hydrogen interstitial (H_i) in a-In-Sn-Zn-O with In:Sn:Zn = 4:1:1, 150-atom sample no. 6 | HSE06 (relaxed in HSE06) + transition-state theory with r2SCAN prefactors (remark: a learned potential made the glass; the activation energy is too high, to judge by measurements on In-Ga-Zn oxides) | Ea of defect diffusion in charge state +1, 100–400 °C: 1.38 eV | lg(D0 / cm² s⁻¹), charge state +1, Arrhenius fit over 100–400 °C: -1.2